Computed values

BiTi2O5 [Pbam]; r2SCAN+U+rVV10; largest atomic magnetic moment: 0.62 Bohr magnetons; saturation magnetisation μ_0M_s: 0.00 T; energy gain of the FM state over the most stable alternative spin configuration: -44 meV per magnetic atom
Ni5SbSe2 [I4/mmm]; r²SCAN; ΔH_f: -0.25 eV atom⁻¹
ordered Cs0.75Li0.25Ge [Pnma]; HSE06; calculated bandgap: 1.60 eV
ordered Mg0.5Hg0.5Te [I-42d]; r2SCAN+rVV10; shear modulus G: 13 GPa; modulus of elasticity: 35 GPa
AgAuRu2Se5 [Pca2_1]; r2SCAN+rVV10; volume per atom: 18.3 Å^3/atom
Ni3PtO5 [C2/m]; r2SCAN+U; largest atomic magnetic moment: 1.68 Bohr magnetons; saturation magnetisation μ_0M_s: 0.00 T; energy gain of the FM state over the most stable alternative spin configuration: -51.8 meV per magnetic atom
Ni4Pd5Cu [P4/mmm]; r²SCAN; density: 10.67 g/cc; energy above the convex hull of competing phases: 28 meV atom⁻¹; cohesive energy: 4.31 eV atom⁻¹; DOS(E_F): 0.70 per eV per atom
FeNiSi [P6_3/mmc]; r²SCAN; largest atomic magnetic moment: 2.54 Bohr magnetons; saturation magnetisation μ_0M_s: 0.00 T; spin polarization ratio at the Fermi energy (absolute value): 0.00 %; energy gain of the FM state over the most stable alternative spin configuration: -40.8 meV per magnetic atom
Pb3O2 [R-3m]; r2SCAN+rVV10; volume per atom: 24.2 Å^3/atom
LaVMn2 [P2_1/c]; r²SCAN; volume per atom: 20.4 Å^3/atom
TiWB2 [Amm2]; r²SCAN; net magnetic moment μ: 0.00 μ_B/atom
HfSi3 [I4/mmm]; r²SCAN; volume per atom: 15.5 Å^3/atom
Ag3F8 [P21/c]; r²SCAN; density: 5.27 g/cc; energy above the convex hull of competing phases: 33 meV atom⁻¹; cohesive energy: 2.59 eV atom⁻¹
alpha-LiAlH4; r²SCAN; mean ΔE for complete H2 loss: 0.49 eV per molecule; maximum mass loss as H2: 10.62 %
HfWN3 [C2/m], no spin; r²SCAN; density: 10.67 g/cc; cohesive energy: 6.77 eV atom⁻¹
CaFeIrSi2 [I-4m2], double counting: fixed, bands: r2scan, kelvin: 600; r2SCAN+DMFT at 600 K with a fixed double counting, paramagnetic; DMFT spectral gap in the paramagnetic state: 0.0 eV; DFT+DMFT mass enhancement factor: 1.48; coefficient of the T-linear electronic heat capacity per formula unit in DMFT: 11.8 mJ/(mol K²); maximum persistent local magnetic moment along one axis in the paramagnetic state (DMFT): 0.57 Bohr magnetons; maximum root-mean-square z component of the instantaneous local moment in DMFT: 1.76 Bohr magnetons
Ca3IrO5 [P-1]; r²SCAN; calculated minimum vertical gap between the valence and conduction bands: 0.24 eV
HP-Bi2O3; HSE06; calculated bandgap: 2.63 eV [measured: Bi2O3 (α, monoclinic, P21/c): band gap = 2.8 eV]
CmPS3 [P-1]; r2SCAN+rVV10; density: 5.18 g/cc; energy above the convex hull of competing phases: 114 meV atom⁻¹; cohesive energy: 4.58 eV atom⁻¹
CuMgOF2 [P63/mmc]; r²SCAN (remark: the magnetic order is undecided); net magnetic moment μ: 0.05 μ_B/atom
Cu3VO3 [C2/m]; r2SCAN+U; ΔH_f: -1.25 eV atom⁻¹
Y7Si3 [P6_3mc]; r²SCAN; volume per atom: 27.0 Å^3/atom
Hf2GeN4 [Pnma]; r²SCAN; volume per atom: 12.5 Å^3/atom
SnSiS3 [C2/m]; rev-vdW-DF2; ΔH_f: -0.55 eV atom⁻¹